First-principles data

1. InSc2YN4 [P4mm]: DFT (PBE) calculated band-gap energy 0.5 eV